We ran r2SCAN+rVV10 on La2SnBr8 [C2/m] and found that its electron effective mass parallel to the layers is 2.7 m0, its DOS effective mass m_d* of the conduction band is 2.2 m0, its CB effective density of states at 300 K is 8e+19 cm^-3, its E_CB2 − E_CB1 is 0.02 eV, its hole effective mass m_p* is 3.8 m0 and its hole eff. mass (in-plane) is 3.1 m0.